Calculated properties

NbTaAu2Ag4Se4S4 (space group Pmm2) by DD-RSH-CAM -> theoretical VBM–CBM gap 2.7 eV
Ca3STe2 (space group I4/mmm), lattice parameters set to Sr3STe2 values by MN15 -> theoretical VBM–CBM gap 4.0 eV
Ag2LaMg (space group R-3m) by r2SCAN meta-GGA -> mean atomic volume 24 Å³/atom
33R-carborundum (space group R3m), (0001)-plane biaxial strain: +1.5% by LAK -> theoretical VBM–CBM gap 2.7 eV; vs expt.: unstrained SiC (33R, R3m): band gap = 3.0 eV
SnCu5 (space group R32) by DFT (PBEsol) -> density of states within about 0.2 eV of the Fermi energy 0.285 states/eV per atom, isotropically averaged Drude plasma energy 6.711 eV, ħω_p,ab 6.804 eV, c-axis Drude plasma frequency 6.522 eV, orientationally averaged ρλ figure of merit 9.941 10⁻¹⁶ Ω m², basal-plane ρλ 9.306 10⁻¹⁶ Ω m²
PdHf2Si2 (space group Immm), pressure: 1.5 GPa by HSE06 hybrid DFT -> density of states within about 0.2 eV of the Fermi energy 0.397 states/eV per atom
ZnCoTi (space group Cmcm) by DFT (PBEsol) -> lowest q = 0 optical phonon frequency ν_opt (minus sign if imaginary) 108.4 cm-1
YLaO2BrI (space group Imm2) by rVV10 -> hole effective mass (harmonic mean over directions) 0.892 m_e, Voigt–Reuss–Hill shear modulus 23.73 GPa, isotropic Young's modulus in the Voigt–Reuss–Hill (VRH) scheme 58.81 GPa, highest zone-center phonon frequency of the computed cell 550.5 cm-1, ΔE_mix vs. P4mm Y2O2BrI and P4mm La2O2BrI 12.03 meV per atom, Poisson's ratio from the Hill-averaged bulk and shear moduli 0.239